First-principles data

DFT-HSE06 gives the arsenic-vacancy–sulfur complex near the interface of Al₂O₃-capped cation-terminated In₀.₅Ga₀.₅As(001) (distance into In₀.₅Ga₀.₅As from interface 1: 2.0 Å (upper cation-terminated (001) face of In₀.₅Ga₀.₅As, Al₂O₃ overlayer)) (remark: one site in one model; shallow levels aren't counted) a stable charge state for EF from EV to EC in In₀.₅Ga₀.₅As of 1 e.